DFT results

compound	space group	system	functional	remark	ΔE$_{f}$ [eV]
Hf$_{3}$Se$_{8}$Sn	P2/m	neutral Sn antisite on the Se site (site 2 of 3), 24-atom cell, μ$_{i}$ = μ$_{i}$(pure element)	LDA	doubtful: it includes the strain energy of another functional's geometry	0.97
Au$_{2}$InZn$_{2}$	P4/mbm	neutral Au antisite on the In site, 30-atom cell, μ$_{i}$ = μ$_{i}$(pure element)	HSE06	doubtful: it includes the strain energy of another functional's geometry	-0.11
HfPt$_{7}$	C2/m	neutral missing Hf atom, Pt-rich case, periodic cell with 32 atoms	HSE06	doubtful: it includes the strain energy of another functional's geometry	0.50
NbWSi3C5	P3m1	neutral Cu interstitial, 40-atom cell, from the pure elements	PET-OMAD-S (machine-learned potential)	doubtful: the cells may differ in a second way, such as a distortion that only some of them made, so their differences needn't come from the stated change	-0.58
KBaVF6	P3m1	neutral K interstitial, 27-atom cell, from the pure elements	r2SCAN	-	1.57
BaLaNO	Pmc2$_{1}$	neutral missing O atom, 32-atom cell, μ$_{i}$ = μ$_{i}$(pure element)	r2SCAN+D3(BJ)-ATM	doubtful: it relaxed to a cell whose proportions differ from the given one's by over 8%	6.20
MnSe$_{4}$Sn	C2/m	neutral missing Se atom (next to 2 Mn and 1 Sn), 36-atom cell, μ$_{i}$ = μ$_{i}$(pure element)	r2SCAN	doubtful: it includes the strain energy of another functional's geometry	0.68
Rb2NaRhBr6	P-3m1	neutral F interstitial, 30-atom cell, from the pure elements	HSE06	doubtful: it includes the strain energy of another functional's geometry	-0.32
NbRh5Si	P4/mmm	neutral Si-on-Rh antisite (11-fold site), 28-atom cell, from the pure elements	PBEsol	-	-0.48
CoErGa$_{5}$	P4/mmm	neutral missing Ga atom (12-fold site), 28-atom cell, μ$_{i}$ = μ$_{i}$(pure element)	HSE06	doubtful: it includes the strain energy of another functional's geometry	-4.12
S$_{7}$SeSn$_{3}$Ti	R3m	neutral missing S atom (site 3 of 3), 24-atom cell, μ$_{i}$ = μ$_{i}$(pure element)	PET-OMAD-S (machine-learned potential)	-	1.30
As$_{7}$GaIn$_{6}$	I$\bar{4}$m2	neutral missing As atom (site 2 of 4), 28-atom cell, μ$_{i}$ = μ$_{i}$(pure element)	PET-MAD-S 1.6 (machine-learned potential)	-	2.60
Ag$_{2}$Al$_{4}$Ni	I4mm	neutral Ni antisite on the Ag site (site 2 of 2), 35-atom cell, μ$_{i}$ = μ$_{i}$(pure element)	HSE06	doubtful: it includes the strain energy of another functional's geometry	-0.83
MgSSe$_{2}$Zn$_{2}$	I$\bar{4}$m2	neutral missing S atom, 54-atom cell, μ$_{i}$ = μ$_{i}$(pure element)	HSE06	-	4.08
FeMnNi$_{6}$	P4/mmm	neutral missing Ni atom (next to 2 Fe, 2 Mn and 8 Ni), 32-atom cell, μ$_{i}$ = μ$_{i}$(pure element)	PBEsol	-	1.99
RuPtAgAl	F-43m	neutral Ru-on-Pt antisite, 32-atom cell, from the pure elements	PBEsol	-	1.43
AsPt$_{5}$Zn	P4/mmm	neutral interstitial Pt, 28-atom cell, μ$_{i}$ = μ$_{i}$(pure element)	SevenNet-l3i5 (machine-learned potential)	-	1.92
CuGa$_{6}$Pd$_{5}$	C2/m	neutral Cu antisite on the Pd site (site 3 of 3), 36-atom cell, μ$_{i}$ = μ$_{i}$(pure element)	r2SCAN	-	1.06
Mg2FeTaO6	R3	neutral Ta vacancy, 40-atom cell, from the pure elements	r2SCAN+rVV10	not the ground state	13.56
MgRhPdGa	F-43m	neutral Ga-on-Pd antisite, 32-atom cell, from the pure elements	HSE06	doubtful: it includes the strain energy of another functional's geometry	2.52
Nb$_{7}$V	I4/mmm	neutral missing Nb atom (next to 12 Nb and 2 V), V-rich case, periodic cell with 32 atoms	r2SCAN	-	2.96
La4Cu4O4SSe3	P4mm	neutral Cu vacancy, 32-atom cell, from the pure elements	PBEsol	-	0.21
Ru5Pt7	Cm	neutral C interstitial, 36-atom cell, Pt-rich	OFR2	doubtful: it includes the strain energy of another functional's geometry	1.51
ordered In$_{0.6}$Al$_{0.4}$N	I$\bar{4}$m2	neutral missing Al atom, 50-atom cell, μ$_{i}$ = μ$_{i}$(pure element)	r2SCAN+D3(BJ)-ATM	-	9.14
Ag$_{2}$SbSn	P2$_{1}$/m	neutral Ag antisite on the Sn site, 32-atom cell, μ$_{i}$ = μ$_{i}$(pure element)	LDA	doubtful: it includes the strain energy of another functional's geometry	0.49
Ge$_{2}$Mo$_{5}$Ti	P$\bar{4}$m2	neutral missing Mo atom (next to 4 Ge, 8 Mo and 2 Ti), 32-atom cell, μ$_{i}$ = μ$_{i}$(pure element)	HSE06	doubtful: it includes the strain energy of another functional's geometry	3.15
ordered Cd$_{0.5}$Hg$_{0.5}$S$_{0.5}$Te$_{0.5}$	I2$_{1}$2$_{1}$2$_{1}$	neutral Hg antisite on the S site, 32-atom cell, μ$_{i}$ = μ$_{i}$(pure element)	r2SCAN+SOC	doubtful: it includes the strain energy of another functional's geometry	2.10
Mg13Co	C2/m	neutral Mg vacancy (site 2 of 5), 28-atom cell, Mg-rich	PBEsol	-	0.87
Mo$_{2}$O$_{4}$Zn	P$\bar{1}$	neutral missing Zn atom, 42-atom cell, μ$_{i}$ = μ$_{i}$(pure element)	HSE06	doubtful: it includes the strain energy of another functional's geometry	0.10
CaRb$_{2}$Se$_{4}$Th	P2/m	neutral missing Th atom, 32-atom cell, μ$_{i}$ = μ$_{i}$(pure element)	PBEsol	-	10.23
AgGeInO$_{4}$	I$\bar{4}$	neutral Ag antisite on the Ge site, 28-atom cell, μ$_{i}$ = μ$_{i}$(pure element)	HSE06	doubtful: it includes the strain energy of another functional's geometry	9.16
HfRuSb	F$\bar{4}$3m	neutral missing Hf atom, 24-atom cell, μ$_{i}$ = μ$_{i}$(pure element)	HSE06	doubtful: it includes the strain energy of another functional's geometry	2.93